Computed values

Calculations on gaseous P(iPr)3 (name: triisopropylphosphine) with ωB97M-V without VV10//ωB97X-D3(BJ) (remark: not checked against measurements) yield a mean static electronic polarizability of 20.8 Å³.